Calculated properties

SnGeSiO6(11-20) slab (#149), 7.2 Å thick film / hybrid DFT (HSE06) / distance between the film's outermost nuclei: 6.655 Å
V2GeO6 (#12) / hybrid DFT (HSE06) (remark: doubtful) / calculated band gap: 1.07 eV
ordered Hf0.75Ti0.25Te2 (#166), sheet, layer count 1 / r2SCAN+D3(BJ) / mean distance to the nearest neighbour: 2.837 Å / height between the outermost atoms: 3.536 Å / lattice constant a: 7.871 Å
Hf2Au3(100) slab (#129), 3.5 Å thick film / TM / calculated band gap: 0.00 eV